First-principles data

- B3AlN4 in Cm: HSE06 average B-site bond length (3 nearest neighbors) 1.614 Å